1. aqueous GeF3-OGe(OH)3 + H2O2 reaction (Ge–O cleaved, etchant O–O bond preserved, GeO2 cluster model), 3 further explicit waters, etchant at 1 mol/L, associative path: ωB97M-V/SMD//B3LYP-D4 (remark: this method missed its lab check) Gibbs energy change ΔG for forming the prereaction complex from the separated reactants at 25 °C 26.6 kJ/mol, G(first intermediate, adduct) − G(separated reactants) at 25 °C -4.7 kJ/mol, free energy of intermediate 2 (an adduct) with respect to the isolated reactants at 25 °C -8.8 kJ/mol, Gibbs energy ΔG of transition state 3 (germanium–oxygen bond formation) at 25 °C with respect to the reactants at infinite separation -2.0 kJ/mol, free energy of adduct intermediate IM3 with respect to the isolated reactants at 25 °C -16.4 kJ/mol, free energy of the adduct INT4 relative to the isolated reactants at 25 °C -36.6 kJ/mol
2. aqueous cleavage of the Al-O bond of [Al(OH)3-OSi(OH)3]⁻ (a cluster model of a silicate of Al) by H2O2 (keeping its O-O bond), 3 further explicit waters, etchant at 1 mol/L, a path on which the metal first binds the new group: ωB97M-V/C-PCM//B3LYP-D4 (remark: this method missed its lab check; includes the metal's uptake of water; the metal may hold too few waters; forms with a further bridge, which can be much lower, were left out) Gibbs energy change ΔG for forming the prereaction complex from the separated reactants at 25 °C -12.0 kJ/mol, G_rel of the 1st TS (Al–O formation with 3-fold H transfer, 25 °C, separated reactants as reference) 74.7 kJ/mol, Gibbs free energy of the first intermediate (bond intact, new non-water ligand on the metal) relative to the separated reactants at 25 °C -3.5 kJ/mol, free energy at 25 °C of the second activated complex (2 hydrogen transfers) relative to the sum of the individual reactant free energies 61.9 kJ/mol, ΔG(separated reactants → Int2) at 25 °C, with the bond still intact and a new ligand other than water on the metal 42.3 kJ/mol, relative Gibbs energy of the post-reaction complex (25 °C, separated reactants as zero) 19.3 kJ/mol
3. aqueous cleavage of the Ge-O bond of Ge(OH)3-OSiH3 (a cluster model of SiGe's oxide) by NH2OH (by its O), 3 further explicit waters, etchant at 1 mol/L, associative path: r2SCAN-D4/SMD//B3LYP-D4 (remark: this method missed its lab check) Gibbs energy change ΔG for forming the prereaction complex from the separated reactants at 25 °C 10.5 kJ/mol, Gibbs energy of activation Δ‡G for TS1 measured from the isolated reactants (formation of the Ge-O bond, 25 °C) 30.0 kJ/mol, Gibbs free energy of the intermediate (adduct) relative to the separated reactants at 25 °C 1.8 kJ/mol, ΔG‡ of the second TS (Ge–O scission with H transfer, 25 °C) measured from the separated reactants 48.5 kJ/mol, relative Gibbs energy of the post-reaction complex (25 °C, separated reactants as zero) 16.5 kJ/mol
4. aq. HO2⁻ oxidation of GeF3-SiH3 (Ge-Si bond, cluster model for SiGe), 3 further explicit waters, etchant at 1 mol/L, multistep oxidation: ωB97M-V/C-PCM//B3LYP-D4 (remark: this method missed its lab check) Gibbs energy change ΔG for forming the prereaction complex from the separated reactants at 25 °C 33.3 kJ/mol, free energy of the bond-cleaved intermediate (no replacement group bound) with respect to the isolated reactants at 25 °C -155.0 kJ/mol, Gibbs energy of the second transition state relative to the separated reactants (Ge-O forms and O-O breaks, 25 °C) -81.9 kJ/mol, relative Gibbs energy of the post-reaction complex (25 °C, separated reactants as zero) -532.3 kJ/mol
5. the aqueous cleavage of the Si-H bond of Si-H at a corner of a ten-atom cage cut from silicon and capped with H, as on a (111) face (a cluster model of silicon) by F⁻, 3 further explicit waters, etchant at 1 mol/L, associative path: r2SCAN-D4/SMD//B3LYP-D4 (remark: this method missed its lab check) Gibbs energy change ΔG for forming the prereaction complex from the separated reactants at 25 °C 31.0 kJ/mol, Gibbs energy of activation Δ‡G for TS1 measured from the isolated reactants (formation of the Si-F bond, 25 °C) 57.7 kJ/mol, G(first intermediate, adduct) − G(separated reactants) at 25 °C 52.8 kJ/mol, ΔG(isolated reactants → transition state 2) for cleavage of the Si–H bond at 25 °C 127.1 kJ/mol, second-intermediate free energy referenced to the free reactants (bond broken, entering group bonded to the centre, 25 °C) 130.1 kJ/mol, G_rel of the 3rd TS (2 H transfers, T = 25 °C, separated reactants as reference) 126.8 kJ/mol
6. aqueous cleavage of the Ti-N bond of Ti(NH2)3-NHTi(NH2)3 (a cluster model of a nitrogen-rich nitride of Ti) by HF, 3 further explicit waters, etchant at 1 mol/L, a path on which the metal first binds the new group: r2SCAN-D4/SMD//B3LYP-D4 (remark: this method missed its lab check; includes the metal's uptake of water; the metal may hold too few waters; forms with a further bridge, which can be much lower, were left out) Gibbs energy change ΔG for forming the prereaction complex from the separated reactants at 25 °C -376.1 kJ/mol, Gibbs energy of activation Δ‡G for TS1 measured from the isolated reactants (formation of the Ti-F bond, 25 °C) -374.4 kJ/mol, Gibbs energy with respect to the infinitely separated reactants of the intermediate with the bond intact and a new group other than water coordinated to the metal at 25 °C -410.8 kJ/mol, ΔG(isolated reactants → transition state 2) for cleavage of the Ti–N bond at 25 °C -390.7 kJ/mol, relative Gibbs energy of the post-reaction complex (25 °C, separated reactants as zero) -409.0 kJ/mol
7. Ge-Si hydrolysis step in acidic wet etching of SiGe (modeled by the Ge(SiH3)(OH)2-SiH3 cluster) with aqueous H3O⁺, 3 further explicit waters, etchant at 1 mol/L, direct path with no adduct: ωB97M-V/SMD//B3LYP-D4 (remark: this method missed its lab check; probably too high, as the hydronium must stay beside the bond) Gibbs energy change ΔG for forming the prereaction complex from the separated reactants at 25 °C 20.4 kJ/mol, G(TS) − G(separated reactants) for Ge–O bond making, Ge–Si bond breaking and 3 H transfers at 25 °C 193.7 kJ/mol, relative Gibbs energy of the post-reaction complex (25 °C, separated reactants as zero) -0.1 kJ/mol
8. aqueous Si-O scission with H3PO4 as the etching species (Si(OH)2F-OSiH3 cluster for SiO2), 3 further explicit waters, etchant at 1 mol/L, associative path: PBE0-D3(BJ)/SMD//B3LYP-D4 (remark: this method missed its lab check) Gibbs energy change ΔG for forming the prereaction complex from the separated reactants at 25 °C 9.1 kJ/mol, Gibbs energy of activation Δ‡G for TS1 measured from the isolated reactants (formation of the Si-O bond, 25 °C) 37.7 kJ/mol, Gibbs free energy of the intermediate (adduct) relative to the separated reactants at 25 °C 28.0 kJ/mol, ΔG‡ of the second TS (Si–O scission with H transfer, 25 °C) measured from the separated reactants 65.3 kJ/mol, relative Gibbs energy of the post-reaction complex (25 °C, separated reactants as zero) 15.0 kJ/mol
9. aqueous cleavage of the Si-O bond of Si(OH)-O at a corner of the prism Si6O9, on the edge between its two triangles, whose other corners bear H (a cluster model of SiO2) by H3PO4, 3 further explicit waters, etchant at 1 mol/L, associative path: LC-ωPBE-D3(BJ)/SMD//B3LYP-D4 (remark: this method missed its lab check) Gibbs energy change ΔG for forming the prereaction complex from the separated reactants at 25 °C 14.4 kJ/mol, Gibbs energy of activation Δ‡G for TS1 measured from the isolated reactants (formation of the Si-O bond, 25 °C) 53.9 kJ/mol, Gibbs free energy of the intermediate (adduct) relative to the separated reactants at 25 °C 40.7 kJ/mol, Gibbs free energy ΔG at 25 °C of the second transition state, involving cleavage of the Si–O bond and 2 hydrogen transfers, referenced to infinitely separated reactants 82.3 kJ/mol, relative Gibbs energy of the post-reaction complex (25 °C, separated reactants as zero) 23.1 kJ/mol
10. the aqueous oxidation of the Si-Sn bond of Si(OH)3-SnH3 (a cluster model of SiGeSn) by H2O2, 3 further explicit waters, etchant at 1 mol/L, multistep oxidation: ωB97M-V/SMD//B3LYP-D4 (remark: this method missed its lab check) Gibbs energy change ΔG for forming the prereaction complex from the separated reactants at 25 °C 23.4 kJ/mol, G(first intermediate, adduct) − G(separated reactants) at 25 °C 56.2 kJ/mol, ΔG‡ of the second TS (Si–Sn scission with H transfer, 25 °C) measured from the separated reactants 69.6 kJ/mol, second-intermediate free energy referenced to the free reactants (bond broken, entering group bonded to the centre, 25 °C) 35.1 kJ/mol, Gibbs energy of the third transition state relative to the separated reactants (Sn-O forms, O-O breaks and H transfer, 25 °C) 70.3 kJ/mol, relative Gibbs energy of the post-reaction complex (25 °C, separated reactants as zero) -456.9 kJ/mol
11. cleavage of the Si–C bond in Si(OH)F2-CH2SiH3 (model cluster for SiC or SiCO) by aqueous OH⁻, 3 further explicit waters, etchant at 1 mol/L, associative path: PBE0-D3(BJ)/SMD//B3LYP-D4 (remark: this method missed its lab check) Gibbs energy change ΔG for forming the prereaction complex from the separated reactants at 25 °C -28.0 kJ/mol, G_rel of the 1st TS (Si–O formation with 2-fold H transfer, 25 °C, separated reactants as reference) 31.0 kJ/mol, Gibbs free energy of the intermediate (adduct) relative to the separated reactants at 25 °C -29.4 kJ/mol, ΔG(isolated reactants → transition state 2) for Si–C cleavage accompanied by H transfer at 25 °C 91.2 kJ/mol, relative Gibbs energy of the post-reaction complex (25 °C, separated reactants as zero) -106.4 kJ/mol
12. the aqueous cleavage of the Si-Ge bond of Si(GeH3)3-GeH3 (a cluster model of SiGe) by F⁻, 3 further explicit waters, etchant at 1 mol/L, associative path: LC-ωPBE-D3(BJ)/SMD//B3LYP-D4 (remark: this method missed its lab check) Gibbs energy change ΔG for forming the prereaction complex from the separated reactants at 25 °C 31.5 kJ/mol, Gibbs energy of activation Δ‡G for TS1 measured from the isolated reactants (formation of the Si-F bond, 25 °C) 80.2 kJ/mol, G(first intermediate, adduct) − G(separated reactants) at 25 °C 76.8 kJ/mol, second-intermediate free energy referenced to the free reactants (bond broken, entering group bonded to the centre, 25 °C) 111.3 kJ/mol, Gibbs free energy of TS3 (Si–O bond formation with H transfer) relative to the separated reactants at 25 °C 125.3 kJ/mol, relative Gibbs energy of the post-reaction complex (25 °C, separated reactants as zero) 28.1 kJ/mol
13. the aqueous oxidation of the Si-C bond of Si(OH)3-CH3 (a cluster model of a low-k organosilicate) by H2O2, 3 further explicit waters, etchant at 1 mol/L, multistep oxidation: ωB97M-V/C-PCM//B3LYP-D4 (remark: this method missed its lab check) Gibbs energy change ΔG for forming the prereaction complex from the separated reactants at 25 °C 15.9 kJ/mol, Gibbs free energy of the intermediate (adduct) relative to the separated reactants at 25 °C 105.8 kJ/mol, relative Gibbs energy of the post-reaction complex (25 °C, separated reactants as zero) -322.2 kJ/mol
14. the aqueous cleavage of the Si-Si bond of SiH2(OH)-Si(SiH3)(GeH3)2 (a cluster model of SiGe) by OH⁻, 3 further explicit waters, etchant at 1 mol/L, direct path with no adduct: LC-ωPBE-D3(BJ)/SMD//B3LYP-D4 (remark: this method missed its lab check) Gibbs energy change ΔG for forming the prereaction complex from the separated reactants at 25 °C -8.0 kJ/mol, Gibbs energy of activation Δ‡G at 25 °C for step 1 (silicon–oxygen bond formation, silicon–silicon bond cleavage and hydrogen transfer) referenced to the separated reactants 67.3 kJ/mol, relative Gibbs energy ΔG of the intermediate (bond cleaved, incoming group bound to the central atom, 25 °C, separated reactants as zero) -10.7 kJ/mol, ΔG(separated reactants → TS2) at 25 °C (H transfer) 1.7 kJ/mol, relative Gibbs energy of the post-reaction complex (25 °C, separated reactants as zero) -79.3 kJ/mol
15. peracetic acid (PAA) oxidation of the Si–Si bond of the Si model cluster SiH2(OH)–SiH(SiH3)2 in aqueous solution, 3 further explicit waters, etchant at 1 mol/L, multistep oxidation: r2SCAN-D4/SMD//B3LYP-D4 (remark: this method missed its lab check) Gibbs energy change ΔG for forming the prereaction complex from the separated reactants at 25 °C 19.2 kJ/mol, G(first intermediate, adduct) − G(separated reactants) at 25 °C 51.3 kJ/mol, free energy of intermediate 2 (an adduct) with respect to the isolated reactants at 25 °C 33.4 kJ/mol, Gibbs energy of the third transition state relative to the separated reactants (Si-O forms, Si-Si breaks, O-O breaks and 2 H transfers, 25 °C) 41.7 kJ/mol, relative Gibbs energy of the post-reaction complex (25 °C, separated reactants as zero) -481.8 kJ/mol
16. NH3-mediated Si–N bond cleavage in the SiF3-NHSiH3 cluster model of SiN_x in water, 3 further explicit waters, etchant at 1 mol/L, associative path: PBE0-D3(BJ)/SMD//B3LYP-D4 (remark: this method missed its lab check) Gibbs energy change ΔG for forming the prereaction complex from the separated reactants at 25 °C 38.3 kJ/mol, G(first intermediate, adduct) − G(separated reactants) at 25 °C -34.4 kJ/mol, ΔG(separated reactants → TS2) at 25 °C (H transfer) -0.9 kJ/mol, free energy of intermediate 2 (an adduct) with respect to the isolated reactants at 25 °C -16.3 kJ/mol, Gibbs energy ΔG of transition state 3 (silicon–nitrogen bond formation) at 25 °C with respect to the reactants at infinite separation 20.2 kJ/mol, free energy of adduct intermediate IM3 with respect to the isolated reactants at 25 °C -32.6 kJ/mol
17. HF2⁻-mediated Ge–Si bond scission in the SiGe model cluster Ge(SiH3)(OH)2-SiH3 in water, 3 further explicit waters, etchant at 1 mol/L, associative path: ωB97M-V/C-PCM//B3LYP-D4 (remark: this method missed its lab check) Gibbs energy change ΔG for forming the prereaction complex from the separated reactants at 25 °C 16.9 kJ/mol, Gibbs energy of activation Δ‡G for TS1 measured from the isolated reactants (formation of the Ge-F bond, 25 °C) 53.6 kJ/mol, G(first intermediate, adduct) − G(separated reactants) at 25 °C 27.6 kJ/mol, ΔG(isolated reactants → transition state 2) for cleavage of the Ge–Si bond at 25 °C 127.5 kJ/mol, second-intermediate free energy referenced to the free reactants (bond broken, entering group bonded to the centre, 25 °C) 121.1 kJ/mol, relative Gibbs energy of the third transition state (hydrogen transfer, 25 °C, separated reactants = 0) 122.6 kJ/mol
18. HF-mediated Si–N bond cleavage in the Si(NH2)(OH)2-NH2 cluster model of SiN_x in water, 3 further explicit waters, etchant at 1 mol/L, associative path: r2SCAN-D4/SMD//B3LYP-D4 (remark: this method missed its lab check) Gibbs energy change ΔG for forming the prereaction complex from the separated reactants at 25 °C -23.4 kJ/mol, Gibbs energy of activation Δ‡G for TS1 measured from the isolated reactants (formation of the Si-F bond, 25 °C) 2.9 kJ/mol, Gibbs free energy of the intermediate (adduct) relative to the separated reactants at 25 °C -50.7 kJ/mol, ΔG(isolated reactants → transition state 2) for cleavage of the Si–N bond at 25 °C -33.2 kJ/mol, relative Gibbs energy of the post-reaction complex (25 °C, separated reactants as zero) -96.3 kJ/mol
19. HF2⁻-mediated Si–Ge bond scission in the SiGe model cluster Si(GeH3)2F-GeH3 in water, 3 further explicit waters, etchant at 1 mol/L, associative path: r2SCAN-D4/SMD//B3LYP-D4 (remark: this method missed its lab check) Gibbs energy change ΔG for forming the prereaction complex from the separated reactants at 25 °C 22.7 kJ/mol, G(first intermediate, adduct) − G(separated reactants) at 25 °C 21.7 kJ/mol, second-intermediate free energy referenced to the free reactants (bond broken, entering group bonded to the centre, 25 °C) 55.5 kJ/mol, relative Gibbs energy of the post-reaction complex (25 °C, separated reactants as zero) -73.1 kJ/mol
20. combined attack of HF(aq) and H3O⁺(aq) that cleaves the Si–N bond in silicon nitride modeled as the cluster Si(NH2)3-NH2, 3 further explicit waters, etchant at 1 mol/L, its parts already together, associative path: ωB97M-V/SMD//B3LYP-D4 (remark: this method missed its lab check) Gibbs energy change ΔG for forming the prereaction complex from the separated reactants at 25 °C -44.7 kJ/mol, Gibbs energy of activation Δ‡G for TS1 measured from the isolated reactants (formation of the Si-O bond, 25 °C) -36.5 kJ/mol, G(first intermediate, adduct) − G(separated reactants) at 25 °C -78.4 kJ/mol, ΔG(separated reactants → TS2) at 25 °C (H transfer) -64.6 kJ/mol, free energy of intermediate 2 (an adduct) with respect to the isolated reactants at 25 °C -101.3 kJ/mol, G_rel of the 3rd TS (2 H transfers, T = 25 °C, separated reactants as reference) -89.8 kJ/mol
21. aqueous Sc-O scission with the HF/H3O⁺ pair as the etchant (ScF2(H2O)-OSc(OH)2(H2O) cluster for Sc2O3), 3 further explicit waters, etchant at 1 mol/L, its parts already together, a path on which the metal first binds the new group: ωB97M-V/SMD//B3LYP-D4 (remark: this method missed its lab check; includes the metal's uptake of water; the metal may hold too few waters; forms with a further bridge, which can be much lower, were left out) Gibbs energy change ΔG for forming the prereaction complex from the separated reactants at 25 °C -151.2 kJ/mol, Gibbs energy of activation Δ‡G for TS1 measured from the isolated reactants (formation of the Sc-F bond, 25 °C) -142.9 kJ/mol, Gibbs energy with respect to the infinitely separated reactants of the intermediate with the bond intact and a new group other than water coordinated to the metal at 25 °C -203.6 kJ/mol, ΔG(isolated reactants → transition state 2) for cleavage of the Sc–O bond at 25 °C -152.7 kJ/mol, relative Gibbs energy of the post-reaction complex (25 °C, separated reactants as zero) -179.4 kJ/mol
22. Si–Si bond cleavage by aqueous HF2⁻ at the (111)-like SiF-Si corner site of the H-terminated Si10 cage cluster, 3 further explicit waters, etchant at 1 mol/L, associative path: LC-ωPBE-D3(BJ)/SMD//B3LYP-D4 (remark: this method missed its lab check) Gibbs energy change ΔG for forming the prereaction complex from the separated reactants at 25 °C 31.3 kJ/mol, Gibbs energy of activation Δ‡G for TS1 measured from the isolated reactants (formation of the Si-F bond, 25 °C) 53.1 kJ/mol, G(first intermediate, adduct) − G(separated reactants) at 25 °C 45.5 kJ/mol, second-intermediate free energy referenced to the free reactants (bond broken, entering group bonded to the centre, 25 °C) 87.1 kJ/mol, G_rel of the 3rd TS (2 H transfers, T = 25 °C, separated reactants as reference) 103.9 kJ/mol, relative Gibbs energy of the post-reaction complex (25 °C, separated reactants as zero) -63.5 kJ/mol
23. the aqueous cleavage of the Si-N bond of Si(OH)3-N(SiH3)2 (a cluster model of silicon nitride) by NH2O⁻, 3 further explicit waters, etchant at 1 mol/L, associative path: r2SCAN-D4/SMD//B3LYP-D4 (remark: this method missed its lab check) Gibbs energy change ΔG for forming the prereaction complex from the separated reactants at 25 °C -33.2 kJ/mol, Gibbs energy of activation Δ‡G for TS1 measured from the isolated reactants (formation of the Si-O bond, 25 °C) 10.7 kJ/mol, Gibbs free energy of the intermediate (adduct) relative to the separated reactants at 25 °C -4.0 kJ/mol, ΔG(isolated reactants → transition state 2) for cleavage of the Si–N bond at 25 °C 37.8 kJ/mol, relative Gibbs energy of the post-reaction complex (25 °C, separated reactants as zero) -42.3 kJ/mol
24. the aqueous cleavage of the Si-N bond of Si(OH)3-NH2 (a cluster model of silicon nitride) by water (helped by HF), 3 further explicit waters, etchant at 1 mol/L, associative path: r2SCAN-D4/SMD//B3LYP-D4 (remark: this method missed its lab check) Gibbs energy change ΔG for forming the prereaction complex from the separated reactants at 25 °C -10.9 kJ/mol, Gibbs energy of activation Δ‡G for TS1 measured from the isolated reactants (formation of the Si-O bond, 25 °C) 4.8 kJ/mol, Gibbs free energy of the intermediate (adduct) relative to the separated reactants at 25 °C -12.7 kJ/mol, ΔG‡ of the second TS (Si–N scission with H transfer, 25 °C) measured from the separated reactants 2.7 kJ/mol, relative Gibbs energy of the post-reaction complex (25 °C, separated reactants as zero) -72.7 kJ/mol
25. Si–O bond-breaking step in the wet etching of SiO2 (modeled by the SiF3-OSiH3 cluster) by aqueous HF with H3PO4, 3 further explicit waters, etchant at 1 mol/L, its parts already together, associative path: PBE0-D3(BJ)/SMD//B3LYP-D4 (remark: this method missed its lab check) Gibbs energy change ΔG for forming the prereaction complex from the separated reactants at 25 °C 37.5 kJ/mol, ΔG_TS1 referenced to the separate reactants (Si–F bond making and H transfer, T = 25 °C) 37.5 kJ/mol, G(first intermediate, adduct) − G(separated reactants) at 25 °C 6.2 kJ/mol, ΔG(separated reactants → transition state 2) for forming the Si–O bond at 25 °C 40.2 kJ/mol, free energy of intermediate 2 (an adduct) with respect to the isolated reactants at 25 °C 23.1 kJ/mol, free energy of adduct intermediate IM3 with respect to the isolated reactants at 25 °C 12.1 kJ/mol
26. silicon–carbon bond cleavage by the F⁻ ion in water for SiC or SiCO modeled as the cluster Si(OH)3-CH2SiH3, 2 further explicit waters, etchant at 1 mol/L, associative path: r2SCAN-D4/SMD//B3LYP-D4 (remark: this method missed its lab check) Gibbs energy change ΔG for forming the prereaction complex from the separated reactants at 25 °C -9.0 kJ/mol, Gibbs energy of activation Δ‡G for TS1 measured from the isolated reactants (formation of the Si-F bond, 25 °C) 35.3 kJ/mol, Gibbs free energy of the intermediate (adduct) relative to the separated reactants at 25 °C 24.2 kJ/mol, ΔG(isolated reactants → transition state 2) for Si–C cleavage accompanied by H transfer at 25 °C 107.4 kJ/mol, relative Gibbs energy of the post-reaction complex (25 °C, separated reactants as zero) -69.4 kJ/mol
27. Si–O bond-breaking step in the wet etching of SiO2 (modeled by the Si(OSiH3)F2-OSiH3 cluster) by aqueous HF with H3PO4, 3 further explicit waters, etchant at 1 mol/L, its parts already together, associative path: r2SCAN-D4/SMD//B3LYP-D4 (remark: this method missed its lab check) Gibbs energy change ΔG for forming the prereaction complex from the separated reactants at 25 °C 33.8 kJ/mol, Gibbs energy of activation Δ‡G for TS1 measured from the isolated reactants (formation of the Si-F bond, 25 °C) 47.2 kJ/mol, G(first intermediate, adduct) − G(separated reactants) at 25 °C 19.1 kJ/mol, free energy of intermediate 2 (an adduct) with respect to the isolated reactants at 25 °C 33.0 kJ/mol, free energy at 25 °C of the third activated complex (cleavage of the Si-O bond) with the separated reactants taken as zero 43.9 kJ/mol, relative Gibbs energy of the post-reaction complex (25 °C, separated reactants as zero) 27.0 kJ/mol
28. aqueous cleavage of the Sn-O bond of Sn(OH)3-OSn(OH)2CH3 (a cluster model of a tin-oxo resist) by H2O2 (keeping its O-O bond), 3 further explicit waters, etchant at 1 mol/L, a path on which the metal first binds the new group: ωB97M-V/SMD//B3LYP-D4 (remark: this method missed its lab check; includes the metal's uptake of water; the metal may hold too few waters; forms with a further bridge, which can be much lower, were left out) Gibbs energy change ΔG for forming the prereaction complex from the separated reactants at 25 °C -38.3 kJ/mol, Gibbs energy of activation Δ‡G for TS1 measured from the isolated reactants (formation of the Sn-O bond, 25 °C) -5.7 kJ/mol, Gibbs free energy of the first intermediate (bond intact, new non-water ligand on the metal) relative to the separated reactants at 25 °C -38.3 kJ/mol, free energy at 25 °C of the second activated complex (2 hydrogen transfers) relative to the sum of the individual reactant free energies -23.1 kJ/mol, ΔG(separated reactants → Int2) at 25 °C, with the bond still intact and a new ligand other than water on the metal -32.6 kJ/mol, relative Gibbs energy of the post-reaction complex (25 °C, separated reactants as zero) 16.0 kJ/mol
29. reaction of the silicon oxynitride model cluster Si(NHSiH3)(OSiH3)(OH)-NHSiH3 with HF in water to break the Si–N bond, 3 further explicit waters, etchant at 1 mol/L, associative path: ωB97M-V/C-PCM//B3LYP-D4 (remark: this method missed its lab check) Gibbs energy change ΔG for forming the prereaction complex from the separated reactants at 25 °C 42.7 kJ/mol, Gibbs energy of activation Δ‡G for TS1 measured from the isolated reactants (formation of the Si-F bond, 25 °C) 56.3 kJ/mol, G(first intermediate, adduct) − G(separated reactants) at 25 °C -3.6 kJ/mol, free energy of intermediate 2 (an adduct) with respect to the isolated reactants at 25 °C -5.7 kJ/mol, ΔG(isolated reactants → transition state 2) for cleavage of the Si–N bond at 25 °C 5.7 kJ/mol, relative Gibbs energy of the post-reaction complex (25 °C, separated reactants as zero) -10.5 kJ/mol
30. the aqueous oxidation of the Si-H bond of Si(AsH2)(SiH3)(OH)-H (a cluster model of silicon with arsenic) by H2O2, 3 further explicit waters, etchant at 1 mol/L, multistep oxidation: PBE0-D3(BJ)/SMD//B3LYP-D4 (remark: this method missed its lab check) Gibbs energy change ΔG for forming the prereaction complex from the separated reactants at 25 °C 14.6 kJ/mol, Gibbs free energy of the intermediate (adduct) relative to the separated reactants at 25 °C 66.6 kJ/mol, second transition-state free energy at 25 °C for oxygen–hydrogen bond formation with hydrogen transfer and cleavage of the Si–H and O–O bonds, referenced to infinitely separated reactants 105.5 kJ/mol, relative Gibbs energy of the post-reaction complex (25 °C, separated reactants as zero) -421.5 kJ/mol
31. oxidation by CH3COOOH in aqueous solution of the Ge–Si bond in SiGe under native oxide (modeled as a Ge(OSiH3)(SiH3)2-SiH3 cluster), 3 further explicit waters, etchant at 1 mol/L, multistep oxidation: r2SCAN-D4/SMD//B3LYP-D4 (remark: this method missed its lab check) Gibbs energy change ΔG for forming the prereaction complex from the separated reactants at 25 °C 19.9 kJ/mol, ΔG_TS1 referenced to the separate reactants (Si–O bond making and H transfer, T = 25 °C) 71.3 kJ/mol, Gibbs free energy of the intermediate (bond intact) relative to the separated reactants at 25 °C 56.7 kJ/mol, Gibbs energy of the second transition state relative to the separated reactants (Ge-O forms, Ge-Si breaks, O-O breaks and H transfer, 25 °C) 46.9 kJ/mol, relative Gibbs energy of the post-reaction complex (25 °C, separated reactants as zero) -411.9 kJ/mol
32. aqueous cleavage of the Si-O bond of Si(OH)2-O in the ring Si(OH)2O(SiH2O)3 (a cluster model of SiO2) by water, 3 further explicit waters, in pure water, associative path: ωB97M-V/SMD//B3LYP-D4 (remark: this method missed its lab check) Gibbs energy change ΔG for forming the prereaction complex from the separated reactants at 25 °C 12.9 kJ/mol, Gibbs energy of activation Δ‡G for TS1 measured from the isolated reactants (formation of the Si-O bond, 25 °C) 52.1 kJ/mol, G(first intermediate, adduct) − G(separated reactants) at 25 °C 51.1 kJ/mol, free energy of intermediate 2 (an adduct) with respect to the isolated reactants at 25 °C 87.1 kJ/mol, relative Gibbs energy of the post-reaction complex (25 °C, separated reactants as zero) 26.6 kJ/mol